Simulation summary

## a-InGaZnO4, Ga atom (bonded to 5 O; to 4 O without the defect; 2.40 Å from the defect) at interstitial H (charge -1; as a hydroxyl; nearest metals Ga at 2.3 Å, Ga at 2.4 Å, Zn at 2.4 Å, In at 2.6 Å and Zn at 2.7 Å)
r2SCAN results
remark: not checked against measurements; a learned potential made the glass; it may ionize in a larger cell; metals trap two of the electrons, and in HSE06 such forms are almost never as stable as charge +1; includes a lasting rearrangement of the glass; without the cell's charged background, about 0.2 eV higher per unit of positive charge; with the core hole its sign may differ
initial-state Ga 1s binding energy relative to the average for gallium in the defect-free film: 0.19 eV
initial-state ΔBE(Ga 1s) vs. the same atom without the defect: -0.37 eV

## a-Ga2O3, Ga atom (bonded to 5 O; to 4 O without the defect; 2.55 Å from the defect) at interstitial H (charge +1; as a hydroxyl; nearest metals Ga at 2.4 Å, Ga at 2.5 Å, Ga at 2.6 Å, Ga at 2.6 Å and Ga at 2.7 Å)
r2SCAN results
remark: not checked against measurements; a learned potential made the glass; without the cell's charged background, about 0.2 eV higher per unit of positive charge; with the core hole its sign may differ
initial-state Ga 1s binding energy relative to the average for gallium in the defect-free film: 0.14 eV
initial-state ΔBE(Ga 1s) vs. the same atom without the defect: 0.20 eV